Computed values

Within r2SCAN on HSE06 geometries, a silicon–nitrogen divacancy in beta-Si₃N₄ (P6₃/m) (charge +1, spin 1, on the N site with 3 Si at a mean 1.73 Å, about C1 symmetry, nucleus: N with 2 Si at 1.71 to 1.72 Å, 3.02 Å from the atom with the most spin) is found to have a CQ(¹⁴N) of 4.15 MHz and an atomic spin population (Voronoi partitioning) of 0.731 electrons.

Within r2SCAN on HSE06 geometries, Al on N's site in wurtzite AlN (P63mc) (charge 0, spin 1, about C3v symmetry, nucleus: N with 4 Al at 1.86 to 1.92 Å, 3.4 Å from the atom with the most spin, mean of 3 alike) is found to have a CQ(¹⁴N) of -0.50 MHz and an atomic spin population (Voronoi partitioning) of 0.019 electrons.

Na substituting for Ga in wurtzite GaN (charge +1, spin 3/2, about C3v symmetry, nucleus: N with 3 Ga at 1.90 to 1.91 Å and 1 Na at 2.22 Å, 3.55 Å from the atom with the most spin) was studied in r2SCAN on HSE06 geometries, where its CQ(¹⁴N) equals 0.02 MHz and its atomic spin population (Voronoi partitioning) equals 0.290 electrons.

Within r2SCAN on HSE06 geometries, a N monovacancy adjacent to F substituting for O in sinoite (Si₂N₂O) (charge +1, spin 1/2, about C1 symmetry, nucleus: N with 3 Si at 1.70 to 1.71 Å, 1.7 Å from the atom with the most spin) (remark: this charge is never the stable one) is found to have a CQ(¹⁴N) of -2.16 MHz and an atomic spin population (Voronoi partitioning) of 0.044 electrons.